the gas-phase dissociative electron attachment e⁻ + AlH(NHtBu) → AlH + NHtBu⁻ was studied in PBE0-D3(BJ)//ωB97X-D3(BJ) (remark: not checked against measurements), where its thermochemical threshold at 0 K equals 2.25 eV.